First-principles data

ScCl3* → ScCl2* + Cl* on Al-precovered Al/Sc-terminated Al3Sc(111) (16.4 Al/nm²), in-plane cell area 1.16 nm²
functional: rev-vdW-DF2
remark: the barrier may be too high, as the path starts above the reactants' lowest state; the surface itself rearranges; the layer rearranges into a lower form than its reference
breaking Sc-Cl bond distance at the TS: 4.72 Å
abs(ν_imag) at the TS, rigid slab: 25 cm⁻¹
ΔZPE‡ (forward): -0.01 eV